Relaxed structures from a DFT study of vanadium (V, which isn't a vacancy) on Sn's site in SnO2 (P42/mnm)

They can include metastable forms and reference structures, such as a clean host or a free molecule. Learned potentials proposed many of the starting structures, and made any amorphous part.

A periodic cell (O80Sn39V, charge -1, net moment 2 μB), relaxed in r2SCAN:
120
Lattice="9.5192 -4.7596 -6.4013 -4.7596 -9.5192 6.4013 -9.5192 4.7596 -6.4013" pbc="T T T"
O 0.913 -0.914 -11.224
O 1.445 -3.309 -9.599
O -1.461 -1.455 -9.592
Sn 0 0 -9.643
O -3.306 1.462 -9.596
O -3.833 -5.678 -8.001
O -0.936 -3.839 -7.999
O 3.821 -3.837 -8
Sn -2.391 -2.374 -8.004
Sn 2.366 -2.378 -8.002
O -3.851 -0.915 -7.996
O 0.919 -0.92 -8.006
O -5.703 0.938 -8.006
O -3.335 -8.096 -6.401
O -1.46 -6.231 -6.401
O 3.305 -6.215 -6.401
Sn -4.762 -4.762 -6.401
Sn -0.015 -4.767 -6.401
Sn 4.76 -4.75 -6.401
O -3.311 -3.299 -6.401
O 1.441 -3.304 -6.401
O 6.196 -3.285 -6.401
O -1.464 -1.456 -6.401
O -6.225 -1.448 -6.401
Sn -4.78 0.025 -6.401
Sn 0 0 -6.401
O -8.054 1.435 -6.401
O -3.302 1.462 -6.401
O -5.673 -8.604 -4.823
O -0.919 -8.608 -4.798
O 3.837 -8.595 -4.803
Sn -7.105 -7.168 -4.803
Sn -2.407 -7.174 -4.816
Sn 2.38 -7.139 -4.802
Sn 7.166 -7.104 -4.816
O -3.833 -5.678 -4.801
O 0.922 -5.683 -4.803
O 5.678 -5.67 -4.798
O -5.675 -3.825 -4.798
O -0.936 -3.839 -4.803
O 3.821 -3.837 -4.802
Sn -7.14 -2.379 -4.8
Sn -2.391 -2.374 -4.798
Sn 2.366 -2.378 -4.8
O -8.604 -0.934 -4.797
O -3.85 -0.915 -4.806
O 0.919 -0.92 -4.796
O -5.703 0.937 -4.796
Sn -7.174 2.409 -4.803
O -1.454 -10.98 -3.195
Sn 0.008 -9.533 -3.198
Sn 4.771 -9.514 -3.203
O -3.299 -8.064 -3.19
O 1.459 -8.066 -3.202
O 6.218 -8.05 -3.215
O -6.205 -6.21 -3.198
O -1.459 -6.228 -3.215
O 3.3 -6.212 -3.202
Sn -9.511 -4.773 -3.203
Sn -4.748 -4.754 -3.197
Sn -0.012 -4.764 -3.203
Sn 4.751 -4.745 -3.198
O -8.06 -3.306 -3.199
O -3.302 -3.29 -3.186
O 1.445 -3.309 -3.203
O -10.978 -1.468 -3.186
O -6.219 -1.453 -3.199
O -1.461 -1.455 -3.21
Sn -9.531 -0.005 -3.197
Sn -4.768 0.014 -3.203
Sn 0 0 -3.16
O -3.306 1.462 -3.206
Sn 2.414 -11.928 -1.597
O 0.943 -10.456 -1.605
O -5.679 -8.598 -1.605
O -0.91 -8.603 -1.595
O 3.844 -8.585 -1.603
Sn -7.126 -7.141 -1.601
Sn -2.369 -7.145 -1.603
Sn 2.38 -7.139 -1.601
O -8.581 -5.682 -1.599
O -3.824 -5.68 -1.598
O 0.915 -5.693 -1.603
O -10.439 -3.848 -1.603
O -5.682 -3.835 -1.598
O -0.927 -3.841 -1.6
Sn -11.926 -2.414 -1.585
Sn -7.14 -2.379 -1.599
Sn 2.345 -2.35 -1.597
Sn -2.354 -2.344 -1.585
O -8.597 -0.924 -1.597
O -3.841 -0.911 -1.603
O 0.913 -0.915 -1.578
O -1.458 -10.981 0
O 3.294 -10.954 0
Sn 0.02 -9.544 0
O -3.297 -8.063 0
O 1.464 -8.071 0
O -10.956 -6.233 0
O -6.202 -6.214 0
O -1.449 -6.219 0
Sn -9.52 -4.769 0
Sn -4.745 -4.752 0
Sn 0.002 -4.757 0
O -8.065 -3.304 0
O -3.3 -3.287 0
O -1.426 -1.423 0
V 0 0 0
O 0.942 -10.456 1.605
O -5.679 -8.598 1.606
O -0.91 -8.603 1.595
Sn -7.126 -7.141 1.602
Sn -2.369 -7.145 1.603
O -8.581 -5.682 1.599
O -3.824 -5.68 1.598
O -0.927 -3.841 1.601
O -1.454 -10.98 3.195
O -3.299 -8.064 3.191
O -6.206 -6.21 3.198
O -5.673 -8.604 4.823
